DFT (r2SCAN) run on LaPa7O19 [P-6c2] finished: formation enthalpy = -3.85 eV per atom
DFT (r2SCAN) run on Mn10Ge3Si3 [P-62m] finished: formation enthalpy = -0.27 eV per atom
r²SCAN+rVV10 run on HgBiSb [Cm] finished: formation enthalpy = 0.05 eV per atom
hybrid DFT (HSE06) run on ZnInGaSnO6 [R3] finished: formation enthalpy = -1.64 eV per atom
r²SCAN+rVV10 run on K2Cd2W2Te4Br3Cl3 [P-3] finished: formation enthalpy = -1.01 eV per atom
DFT (r2SCAN) run on Na5Tb4Si4O16F [I-4] finished: formation enthalpy = -3.21 eV per atom
DFT (r2SCAN) run on FeV4S8 [F-43m] finished: formation enthalpy = -1.06 eV per atom
r²SCAN+U run on AgCu3O2 [R-3m] finished: formation enthalpy = -0.50 eV per atom
DFT (r2SCAN) run on CaBe2P2 [P-3m1] finished: formation enthalpy = -0.86 eV per atom
r²SCAN+rVV10 run on Ba2InNbO6 (barium indium niobate) [P4mm] finished: formation enthalpy = -2.96 eV per atom
r²SCAN+U run on La5W2O12 [C2/m] finished: formation enthalpy = -3.30 eV per atom
r²SCAN+rVV10 run on AgNO3 (lunar caustic) [R3c] finished: formation enthalpy = -0.34 eV per atom [lab value: AgNO3 (Pbca): formation enthalpy -124.4 kJ/mol, or -0.2579 eV/atom (298 K)]